gaseous ZrI3, name: zirconium triiodide by r2SCAN-D4//ωB97X-D3(BJ) (remark: not checked against measurements; probably a little low, as the bonds to iodine come out too short) → vertical electron affinity 1.43 eV
HfO$_{2}$ (polar orthorhombic, Pca2_1) co-doped with La on 3.12% and Gd on 3.12% of cation sites, with charge-compensating vacancies on 1.56% of the O sublattice, zero stress, single Hf$_{30}$LaGdO$_{63}$ SQS, single domain, axis 1 ∥ long axis, axis 3 ∥ P (fluorite reference) by r2SCAN (remark: not checked against measurements) → piezoelectric constant e33 -1.38 C/m², piezoelectric constant e31 -1.71 C/m², piezoelectric constant e32 -1.59 C/m², piezoelectric constant e15 -0.28 C/m², piezoelectric constant e24 0.57 C/m²